Calculations on Ba2Ta2O7 (#63) with r2SCAN yield a density of 7.64 g/cm³, an energy above competing phases of 14 meV/atom and a cohesive energy of 6.92 eV/atom. Calculations on AgHg2AlS4 (#82) with strained cells' stresses (r²SCAN) yield a longitudinal modulus, as AMSET was given it of 87 GPa. With r2SCAN, we obtain for ZnBeGe2N4 (#7) (temperature: 300, grain: 20) a lattice thermal conductivity along c at 300 K by the Boltzmann equation in r2SCAN of 45.25 W/(m K). With Boltzmann equation in the hybrid HSE06, we obtain for ilmenite-type ZnSnO3 a share of the lattice thermal conductivity that is tunnelling between modes at 300 K by the Boltzmann equation in HSE06 of 5.63 %, a ratio of the best direction's lattice thermal conductivity to the worst's at 300 K by the Boltzmann equation in HSE06 of 1.45, a lattice thermal conductivity in its worst direction at 300 K by the Boltzmann equation in HSE06 of 4.96 W/(m K), a mean width of the phonons, as a share of their frequency, at 300 K by the Boltzmann equation in HSE06 of 2.41 %, a mean lattice thermal conductivity at 300 K by the Boltzmann equation in HSE06 of 6.44 W/(m K) and a mean lattice thermal conductivity in HSE06 at 300 K in grains of 20 nm of 2.82 W/(m K). With r2SCAN, we obtain for the (11-20) surface of Sr2ZnSbP (P-6m2) an ionization potential of 3.3 eV. Calculations on TlCuHfSe3 (Cmcm) with HSE06 yield a calculated band gap of 1.3 eV. With AMSET without the carriers' screening of phonons (r²SCAN's bands fitted to HSE06's, with spin-orbit coupling), we obtain for Cu2MgSnTe4 (#121) a share of polar phonons in the pure crystal's scattering of holes at 900 K of 85 %, a ratio of the best axis's peak power factor with holes at 900 K by AMSET to the worst axis's at that doping of 1.1, a peak power factor with holes at 900 K by AMSET along the best axis of 39.4 μW/(cm K²), a conductivity with 10¹⁹ holes per cm³ at 900 K by AMSET of 81 S/cm and a mobility with 10¹⁹ holes per cm³ at 900 K by AMSET of 50 cm²/(V s). Calculations on defect chalcopyrite ZnGa2Te4 (I-4) with r2SCAN yield an electronic permittivity of 8.93, a lowest optical vibration at Γ of 62 cm⁻¹, a highest vibration at Γ, with the longitudinal shift of 222 cm⁻¹ and a mean frequency of the polar vibrations of 148 cm⁻¹. Calculations on Hf4ZrN5 (#160) with r2SCAN yield a volume of 12 Å³ per atom. With Eliashberg theory (on r²SCAN's linear response, with PBEsol's spin-orbit correction), we obtain for Rh3Cu2Sb (#189) (spin-orbit: if heavy) a superconducting temperature by isotropic Eliashberg theory in r2SCAN, with any correction for spin-orbit coupling of 0.0 K, a superconducting temperature by anisotropic Eliashberg theory in r2SCAN, with any correction for spin-orbit coupling of 0.0 K, an electron-phonon coupling λ of 0.25, a logarithmic mean energy of the phonons that couple of 17.2 meV, a Sommerfeld coefficient γ in r2SCAN, with any correction for spin-orbit coupling of 9.53 mJ/(mol K²) and a product of λ and the phonons' mean square energy in r2SCAN, with any correction for spin-orbit coupling of 90 meV². With HSE06+D3, we obtain for AuSCl (#14) a calculated least direct gap of 2.25 eV, a density of 6.11 g/cm³ and an energy above competing phases of 36 meV/atom. Calculations on FeTiSbO6 (#102) with r²SCAN+U (remark: without scattering by spins) yield a lattice thermal conductivity along a at 300 K by the Boltzmann equation in r2SCAN+U of 13.52 W/(m K), a lattice thermal conductivity along b at 300 K by the Boltzmann equation in r2SCAN+U of 13.52 W/(m K), a lattice thermal conductivity along c at 300 K by the Boltzmann equation in r2SCAN+U of 15.23 W/(m K), a lattice thermal conductivity in its best direction at 300 K by the Boltzmann equation in r2SCAN+U of 15.23 W/(m K) and a mean lattice thermal conductivity with one isotope of each element at 300 K by the Boltzmann equation in r2SCAN+U of 14.20 W/(m K). Calculations on InAl7As8 (#216) with AMSET without the carriers' screening of phonons (r²SCAN's bands fitted to HSE06's, with spin-orbit coupling) yield a share of polar phonons in the pure crystal's scattering of electrons at 600 K of 96 %, a ratio of the best axis's peak power factor with electrons at 600 K by AMSET to the worst axis's at that doping of 1.0, a peak power factor with electrons at 600 K by AMSET along the best axis of 29.2 μW/(cm K²), a conductivity with 10¹⁹ electrons per cm³ at 600 K by AMSET of 107 S/cm and a mobility with 10¹⁹ electrons per cm³ at 600 K by AMSET of 67 cm²/(V s). Calculations on Y3TeSe3 (#214) with r²SCAN, for the best-conducting or the mean polarisation yield an energy of the lowest plasmon for the best-conducting or the mean polarisation of 1.19 eV. Calculations on Tl2PbZrSe4 (#15) with PBEsol, with the gap widened to HSE06's yield an electronic permittivity with the gap widened to HSE06's of 11.0 and a static permittivity with the gap widened to HSE06's of 38.2. With r2SCAN, we obtain for a (001)-oriented Sc2CoGe2 surface (#12) a work function of 3.8 eV.